r2SCAN+rVV10 run on Ba4P2O [I4/mmm] finished: ΔE_hull = 12 meV per atom, E_coh per atom = 4.40 eV atom⁻¹, volumetric mass density = 4.75 g/cc